First-principles data

formula  symmetry  system  functional  remark  ⁹¹Zr nuclear quadrupole coupling constant (NQCC) [MHz]  spin-up minus spin-down electron count in the atom's Voronoi cell [electrons]
HfZrO4  Pc  interstitial N, polar orthorhombic phase, Hf and Zr in alternate (001) planes, charge -2, spin 1/2, about C1 symmetry, nucleus: Zr with 7 O at 2.08 to 2.49 Å and 1 N at 2.27 Å, 2.27 Å from the atom with the most spin  DD-PBE0 on HSE06 geometries  this charge is never the stable one  -30.8  0.002
monoclinic zirconium dioxide  -  oxygen self-interstitial, charge +1, spin 1/2, about C1 symmetry, nucleus: Zr with 7 O at 2.07 to 2.27 Å, 3.25 Å from the atom with the most spin  PBEsol on HSE06 geometries  this charge is never the stable one  -14.5  0.001